First-principles data

| Formula | Symmetry | System | Theory | Remark | Result |
|---|---|---|---|---|---|
| amorphous SiO2 with 4.1 OH/nm² | - | reaction O-H* + MoCl5 → O-MoCl4* + HCl at a full inhibitor layer of pinacolborane (bound by HBpin + H* → BC6H12O2* + H2; 2.8 per nm²), less one molecule per cell,, A = 1.45 nm², P = 10 Pa | transition-state theory on optB88-vdW//r2SCAN+rVV10 | not checked against measurements; one patch of a glass that a learned potential made; the slab has a lower form; with estimated vibrations | log10(net TOF / s⁻¹) at 250 °C, without competing reactions -2.0; log10(net TOF / s⁻¹) at 400 °C, without competing reactions -1.8; log10(net TOF / s⁻¹) at 550 °C, without competing reactions -1.5 |
| cyclo[CH(CH3)CH2CH2CH2CH2CH2]* + * → cyclo[C(CH3)CH2CH2CH2CH2CH2]* + H* over Mo(110) | - | - | harmonic transition-state theory on rev-vdW-DF2 | this method missed its lab check on barriers | log10 k_fwd (s⁻¹) at 200 °C 4.2; log10 k_fwd (s⁻¹) at 300 °C 5.7; log10 k_fwd (s⁻¹) at 400 °C 6.7; log10 of the reverse rate constant in s⁻¹ at 300 °C, per site at unit coverages 4.7; base-10 logarithm of the reactive sticking coefficient at 300 °C -4.0 |
| InGaZnO4 quenched into the amorphous state at 270 K ps⁻¹ | - | O atom (bonded to 1 In and 2 Zn at 1.89 to 2.08 Å), pristine structure from quench run 6 | r2SCAN with semicore states | such values missed their lab check; a learned potential made the glass | ¹⁷O QCC (C_Q) 4.49 MHz |
| CH3CH2O_ads on rhodium (111) | - | - | rev-vdW-DF2 | this method missed its lab check | formation energy E_f with respect to gaseous CH4, H2O and H2 1.19 eV |
| clean (0001) face of Al2O3 in the alpha phase | - | Co atom (bonded to 7 C) of intact adsorbed CoCp(CO)2, θ = 0.73 nm⁻² | r2SCAN on r2SCAN+rVV10 geometries | less sure, as electrons probably drifted into a level that the hole pulls down | final-state partial charge on Co from Bader analysis, including the charge of the core hole 0.49 e; extra electrons in the adsorbate's Bader volumes with the core hole relative to the ground state (overestimate of charge transfer) 0.18 |
| non-crystalline In–Ga–Zn oxide with [In]:[Ga]:[Zn] = 1:1:4 | - | O atom (bonded to 1 Ga and 3 Zn; 2.79 Å from the defect) at an O vacancy holding one H (charge -1; as H on metal; the missing O was bonded to 4 Zn; nearest metals Zn at 1.1 Å, Zn at 1.6 Å, Zn at 2.2 Å, Zn at 3.2 Å and Zn at 3.3 Å) | r²SCAN | such values missed their lab check; a learned potential made the glass; metals trap two of the electrons, and in HSE06 such forms are almost never as stable as charge +1; includes a lasting rearrangement of the glass | ¹⁷O QCC (C_Q) -0.92 MHz; asymmetry parameter of the nuclear quadrupole interaction 0.74 |
| amorphous In-Ga-Zn oxide (In:Ga:Zn = 3:1:2) | - | O atom (neighbours Zn at 1.97 Å (which has 5 O), In at 2.10 Å (5 O), In at 2.18 Å (5 O), In at 2.27 Å (5 O); 2.55 Å from the defect) at an O vacancy holding one H (charge +1; as H on metal; the missing O was bonded to 4 In; nearest metals In at 2.1 Å, In at 2.3 Å, In at 2.3 Å, In at 2.5 Å and Ga at 3.5 Å) | LAK ΔSCF on r2SCAN geometries | not checked against measurements; a learned potential made the glass; without the cell's charged background, about 0.2 eV higher per unit of positive charge | XPS chemical shift ΔEb of the O 1s level relative to its mean in the defect-free film 0.14 eV |
| Al7GaN8 | Cm, No. 8 | Hf_Al, ordered alloy, Wyckoff position 4b, coordinated by 4 N at an average distance of 1.89 Å | r2SCAN with HSE06 band edges + a polaron self-interaction correction | spin-orbit coupling matters here, and is left out; less sure for a partly filled d or f shell; the host's gap may be too narrow; this method missed its lab check | (0/+) charge transition level above the VBM 4.51 eV; (0/+) charge transition level below the CBM 0.72 eV |
| gas-phase dissociative ionization e⁻ + RhCp(CO)(py) → Rh(CO)(py)⁺ + Cp + 2 e⁻ | - | py: pyridine | PBE0-D3(BJ)//ωB97X-D3(BJ) | not checked against measurements; a ground state's spin is unsure | thermodynamic threshold (T = 0 K) 9.44 eV |
| substrate-free ZrO2 film 6 cation layers thick, cut parallel to the (001) plane of the non-polar Pbcn crystal | - | indexed with a = 5.0 Å, b = 5.6 Å, c = 5.2 Å, coverage of 1 H2O per 28 Å² on each surface | one-shot HSE06 on r2SCAN+rVV10 orbitals and geometries | not checked against measurements; the Pbcn crystal isn't quite a minimum; it may have no barrier to the lower form; sensitive to the arrangement of H; only metastable; the k-mesh can miss a band edge | energy from the valence band maximum to the vacuum level (average of both surfaces) 7.35 eV; electron affinity averaged over both surfaces 1.75 eV; theoretical E_gap (counting any surface states) 5.60 eV |
| F atom transfer from adsorbed SiF3I to the Si-terminated (112) surface of tetragonal MoSi2, leaving SiF2I* | - | - | optB88-vdW//rev-vdW-DF2 | the same calculation in rev-vdW-DF2 missed its lab check; only an estimate, as no saddle converged | transition-state energy relative to the adsorbed reactant 0.73 eV; TS energy vs. gas-phase reactant 0.27 eV |
| non-crystalline In–Ga–Zn oxide with [In]:[Ga]:[Zn] = 1:3:2 | - | Ga atom (neighbours O at 1.83, 1.85, 1.97 and 2.23 Å; H at 1.56 Å; nearest metal Zn at 3.02 Å; 1.56 Å from the defect) at an O vacancy holding two H (charge 0; as two H on metals; the missing O was bonded to 2 Ga and 1 Zn; nearest metals Ga at 1.9 Å, Ga at 2.0 Å, Zn at 2.2 Å, Ga at 3.1 Å and Ga at 3.2 Å) | LAK on r2SCAN geometries | such values missed their lab check; a learned potential made the glass | ⁷¹Ga quadrupolar coupling constant C_Q 26.5 MHz; asymmetry parameter of the nuclear quadrupole interaction 0.78 |
| the reaction CN* → C* + N* on Ir(111) precovered with 7.8 CH per nm² | - | 1.03 nm² cell | rev-vdW-DF2 | this method missed its lab check on clean surfaces' barriers; the barrier may be too high, as the path starts above the reactants' lowest state | transition-state energy relative to the adsorbed reactant 3.01 eV; reverse activation barrier from the separately adsorbed products 1.85 eV; ΔETS relative to the clean surface (gas-phase reference for both) 1.40 eV |
| O vacancy capturing one H in amorphous In-Ga-O (In:Ga = 1:2) | - | averaged across sites | HISS + transition-state theory with r2SCAN prefactors | a learned potential made the glass; not checked against measurements | common logarithm of the jump frequency in s⁻¹, lowest-barrier step from H on a metal to a hydroxyl group, charge +1, 100 °C -5.8; common logarithm of the jump frequency in s⁻¹, lowest-barrier step from H on a metal to a hydroxyl group, charge +1, 250 °C -0.3; common logarithm of the jump frequency in s⁻¹, lowest-barrier step from H on a metal to a hydroxyl group, charge +1, 400 °C 2.7 |
| bare CoSi2(111), ending in a Si-Co-Si trilayer | - | surface Co atom (bonded to 7 Si, and to N of the adsorbate; 0.5 Å below the adsorbate-free surface's top heavy atom) beside intact adsorbed NH2, coverage 0.91 per nm² | RPBE ΔSCF on r2SCAN+rVV10 geometries | its lab check passed, but had no case like this | ΔEB(Co 2p3/2) relative to the substrate line -0.21 eV |
| gas-phase reaction InCl2(OMe) → InCl(OMe) + Cl | - | - | r2SCAN-D4//PBE0-D3(BJ) | not checked against measurements | enthalpy of bond dissociation at 298 K 351.9 kJ/mol |
| tantalum | Im-3m, No. 229 | substitutional Cu on the Ta site at the maximum of the generalized stacking fault energy (GSFE) curve for 1/2[1-11] slip on the (110) plane | r²SCAN | - | Bader charge on Cu at the site closest to the fault plane -0.84 e; nearest-neighbour distance of Cu at the site closest to the fault plane 2.737 Å; QTAIM charge of Cu at a site remote from the fault -0.79 e; nearest-neighbor distance of Cu far from the fault 2.844 Å; relaxation volume Ω_rel in the bulk-like region distant from the fault -5.4 Å^3 |
| third transition state in the aqueous cleavage of the Si-N bond of Si(NHSiH3)3-NH2 (a cluster model of silicon nitride) by HO2⁻ (keeping its O-O bond) | - | 3 further explicit waters, etchant at 1 mol/L, associative path; at this point: Si-O forms | ωB97M-V/SMD//B3LYP-D4 | - | Si–N(leaving group) Wiberg bond index 0.40; net atomic charge of the silicon centre from intrinsic atomic orbitals 1.69 e; IAO partial charge of the leaving nitrogen atom -0.74 e; Wiberg bond order (WBO) of the forming silicon–oxygen bond 0.14 |
| an O vacancy with added F near the interface of amorphous Al2O3 on amorphous InGaZnO4 | - | 0.7 Å into the amorphous InGaZnO4 from interface 2 | HSE | one site in one model; a lower structure may be missing; not checked against measurements | binding energy (positive if bound) relative to interstitial F 6.3 Å into the amorphous InGaZnO4, Fermi level at the VBM of amorphous InGaZnO4 -0.45 eV; binding energy (positive if bound) relative to interstitial F 6.3 Å into the amorphous InGaZnO4, Fermi level at mid-gap of amorphous InGaZnO4 2.17 eV |
| reaction Ti(CH3)2Cp2(g) + 2 SiH3N(CH3)2(g) → TiSi2(s) + 2 CH3NCH2(g) + 6 C2H4(g) | - | - | ωB97M-V with measured sublimation enthalpies and rev-vdW-DF2's formation energy of the solid | this method missed its lab check | ΔrH(298 K) 3.04 eV |
| adsorption structure of PH3 on bare, non-hydroxylated m-HfO2(-111) | - | 0.76 intact molecules per nm² | HSE06-D3//r2SCAN+rVV10 | not checked against measurements | adsorption energy E_ads (negative = exothermic) -0.86 eV |
| tetratin triphosphide | R-3m, No. 166 | r2SCAN-relaxed structure | GGA-PBEsol | - | average Fermi velocity 8.87 ×10⁵ m/s |
| rhodium aluminide | Pm-3m, No. 221 | Cl bound to the Al vacancy, Cl coordinated by 8 Rh and 6 Al, vacancy formation energy included, Cl referenced to Cl2 gas and removed Al to elemental Al | RPBE on rescaled r2SCAN geometries | not checked against measurements | E_sol (no ZPE) 4.57 eV; E_sol incl. r2SCAN ZPE 4.59 eV |
| gas-phase reaction BiH2(iPr) → BiH3 + propene | - | - | ωB97M-V//PBE0-D3(BJ) | not checked against measurements | molar enthalpy of reaction, Δ_rH_m, at 298 K 86.0 kJ/mol; reaction Gibbs energy, ΔrG, at T = 298 K and p = 1 bar 41 kJ/mol; reaction Gibbs energy, ΔrG, at T = 500 K and p = 1 bar 10 kJ/mol; reaction Gibbs energy, ΔrG, at T = 700 K and p = 1 bar -21 kJ/mol |